First-principles data

We ran DFT-PBE on Ge$_{2}$ScSbTe$_{5}$ (Cm, #8) (remark: doubtful: the gap is so narrow that the bands may be inverted) and found that its hole mass (harmonic mean over directions) is 0.220 m_e.
We ran GLLB-SC on TiGeO$_{4}$ (Pmmm, #47) and found that its hole mass (harmonic mean over directions) is 2.563 m_e.
When SrAl$_{2}$Se$_{4}$ (Cccm, #66) (fixed SrGa$_{2}$Se$_{4}$ cell) is calculated with DFT-r2SCAN (remark: doubtful), the hole mass (harmonic mean over directions) is 0.733 m_e.
We ran rev-vdW-DF2 on ordered W$_{0.75}$Mo$_{0.25}$Se$_{2}$ (Pmm2, #25) (under uniaxial strain of +1.6% in the [100] direction, other dimensions fixed) and found that its hole mass (harmonic mean over directions) is 0.902 m_e, its energy relative to the unstrained cell is 2.728 meV/atom and its uniaxial stress, positive in tension is 2.764 GPa.
We ran DFT-PBEsol on InAlO$_{3}$ (R3c, #161) (-1% (0001) biaxial strain) and found that its hole mass (harmonic mean over directions) is 2.289 m_e, its energy relative to the unstrained cell is 3.214 meV/atom and its mean in-plane stress, positive in tension is -4.784 GPa.
When TeMoO6 (P4/mbm) (at 10 GPa) is calculated with DFT (LDA) (remark: doubtful), the hole mass (harmonic mean over directions) is 1.696 m_e.
When Na$_{2}$TaNbO$_{6}$ (R3, #146) (shear strain of +0.75% between the [1$\bar{1}$00] and [0001] directions) is calculated with DFT-PBEsol (remark: doubtful: the k-points may have missed a band edge, or a crossing of bands), the hole mass (harmonic mean over directions) is 2.551 m_e.
When TiSiC$_{2}$ (P3m1, #156) (at a pressure of 3 GPa) is calculated with DFT-PBEsol (remark: doubtful), the hole mass (harmonic mean over directions) is 0.693 m_e.
When Ga2Al4As3Sb3 (Cm) (+0.75% biaxial strain in the (100) plane) is calculated with PBE+D3(BJ), the hole mass (harmonic mean over directions) is 0.141 m_e.
When HgTe (P3$_{2}$21, #154) is calculated with DFT (LDA), the hole mass (harmonic mean over directions) is 0.777 m_e. When HgTe (zincblende, F-43m) is measured, the hole mass is 0.4 m_e.
We ran DFT-PBEsol on NaLaHf2O6 (I-42m) (+2% uniaxial strain along [001], other dimensions held) and found that its hole mass (harmonic mean over directions) is 1.176 m_e and its uniaxial stress, positive in tension is 6.633 GPa.
We ran DFT-r2SCAN on CdZnSSe (Pmm2, #25) (+1.2% strain applied along the [010] axis) and found that its hole mass (harmonic mean over directions) is 0.323 m_e.
When Li2SnWO6 (P4/m) (at 2.5 GPa) is calculated with DFT-PBEsol (remark: doubtful), the hole mass (harmonic mean over directions) is 1.698 m_e.
When AgLi$_{3}$H$_{8}$N$_{4}$ (I$\bar{4}$, #82) is calculated with DFT-PBEsol (remark: doubtful), the hole mass (harmonic mean over directions) is 2.507 m_e.
We ran DFT-PBEsol on Sc6InAlN8 (Pmmm) and found that its hole mass (harmonic mean over directions) is 0.359 m_e.
When a sheet of ordered WS$_{0.5}$Se$_{1.5}$ (uniaxial strain of +3% in the sheet plane, transverse to the shortest primitive vector) is calculated with DFT-r2SCAN (remark: doubtful), the hole mass (harmonic mean over directions) is 0.404 m_e.
We ran DFT-PBEsol on Hf$_{2}$ZrTiO$_{8}$ (I$\bar{4}$2m, #121) (+2% strain applied along the [110] axis) and found that its hole mass (harmonic mean over directions) is 1.589 m_e, its energy relative to the unstrained cell is -0.344 meV/atom and its uniaxial stress, positive in tension is 0.067 GPa.
We ran rev-vdW-DF2 on HPbOCl (Pnma) (+6.75% shear strain between [001] and [010]) and found that its hole mass (harmonic mean over directions) is 1.496 m_e, its energy relative to the unstrained cell is 1.669 meV/atom and its shear stress is 0.506 GPa.
When ordered W$_{0.75}$Mo$_{0.25}$S$_{2}$ (Imm2, #44) is calculated with PBE+D3(BJ), the hole mass (harmonic mean over directions) is 0.659 m_e.
When ordered Hf$_{0.25}$Zr$_{0.75}$O$_{2}$ (I$\bar{4}$2m, #121) (at a pressure of 12 GPa) is calculated with rVV10, the hole mass (harmonic mean over directions) is 1.066 m_e.
We ran optB88-vdW on GeSi$_{2}$O$_{6}$ (C222, #21) (remark: doubtful) and found that its hole mass (harmonic mean over directions) is 3.062 m_e.
We ran DFT-r2SCAN on CdSnGe$_{2}$O$_{7}$ (C2, #5) (+2% strain applied along the [100] axis) and found that its hole mass (harmonic mean over directions) is 2.457 m_e, its energy relative to the unstrained cell is 2.168 meV/atom and its uniaxial stress, positive in tension is 2.848 GPa.
We ran DFT-PBE on Sr$_{2}$F$_{3}$Cl (R3m, #160) (remark: doubtful) and found that its hole mass (harmonic mean over directions) is 2.724 m_e.
When 4H-SiC (under uniaxial strain of +3% in the [0001] direction, other dimensions fixed) is calculated with DFT-PBEsol, the hole mass (harmonic mean over directions) is 0.671 m_e. As measured, unstrained SiC (4H, P63mc) has a hole mass of 1 m_e (density-of-states).